Calculated properties

Crystal & Case & Method & Si-Si bond length of the newly formed bond in the product [Å] & new H-Si bond length in the product [Å] \\
\hline
otherwise H-saturated Si(001)(2×1) containing rebonded SB steps & reaction SiH4(g) → SiH3* + H* (dissociative adsorption) at two neighbouring rebonded atoms at a step's foot (bare Si and bare Si), in-plane supercell area 4.73 nm² & r2SCAN+rVV10 & 2.34 & 1.49 \\